r²SCAN predicts that Co3RhIn4 [Im-3m] has a maximum magnetic moment on an individual atom of 1.58 μB, a J$_s$ of 0.11 T, an absolute value of the spin polarization at E$_F$ of 4 % and an E(lowest non-FM order) − E(FM) of -44 meV per magnetic atom.

r²SCAN predicts that Al$_2$MnB$_6$ [R$\bar{3}$m] has a maximum magnetic moment on an individual atom of 3.39 μB, a J$_s$ of 0.00 T, an absolute value of the spin polarization at E$_F$ of 0.00 % and an E(lowest non-FM order) − E(FM) of -89 meV per magnetic atom.

r²SCAN gives IrTiO$_4$ [I$\bar{4}$m2] a maximum magnetic moment on an individual atom of 0.31 μB, a J$_s$ of 0.00 T, an absolute value of the spin polarization at E$_F$ of 0.00 % and an E(lowest non-FM order) − E(FM) of -8 meV per magnetic atom.

r²SCAN gives Mn$_{11}$Mo$_2$Ti$_6$ [P$\bar{6}$m2] a maximum magnetic moment on an individual atom of 2.77 μB, a J$_s$ of 0.00 T and an absolute value of the spin polarization at E$_F$ of 0.00 %.

r²SCAN+rVV10 gives VRhS$_4$ [P2$_1$/c] a maximum magnetic moment on an individual atom of 1.70 μB, a J$_s$ of 0.23 T, an absolute value of the spin polarization at E$_F$ of 99 % and an E(lowest non-FM order) − E(FM) of 4 meV per magnetic atom.

r²SCAN+rVV10 gives Nb$_2$SnO$_5$ [P2$_1$/c] (remark: the magnetic order is undecided) a maximum magnetic moment on an individual atom of 0.11 μB, a J$_s$ of 0.02 T and an absolute value of the spin polarization at E$_F$ of 46 %.

r²SCAN gives Ni$_6$Y$_3$N [Pmn2$_1$] (remark: the magnetic order is undecided) a maximum magnetic moment on an individual atom of 0.55 μB, a J$_s$ of 0.00 T, an absolute value of the spin polarization at E$_F$ of 0.00 % and an E(lowest non-FM order) − E(FM) of -1 meV per magnetic atom.

r²SCAN gives Mn6SiB2 [Immm] a maximum magnetic moment on an individual atom of 2.97 μB, a J$_s$ of 0.00 T, an absolute value of the spin polarization at E$_F$ of 0.00 % and an E(lowest non-FM order) − E(FM) of -86 meV per magnetic atom.